DFT results

- LuYO2F2 (#160), Se substituting for F (Se_F) (next to 3 F, 1 Lu, 3 O and 3 Y), substitution level 1/8: PBEsol total magnetic moment per cell 1 μ_B, largest atomic spin magnetic moment 0.555 μ_B
- c-Si(001) surface, 9.5 Å film with H-terminated surfaces: HSE06@PBE calculated bandgap energy 1.96 eV; vs experiment: bulk Si (Fd-3m): band gap 1.09 eV (300 K, thermal gap)
- β-cristobalite SiO2(110) surface (#122), 8.8 Å thick layer: rSCAN ionization energy 8.57 eV; vs experiment: SiO2 (amorphous): ionisation energy 9.4 eV
- W2S3Se (Cm), sheet, 1 layer: LDA (remark: doubtful) CBM depth below vacuum 3.77 eV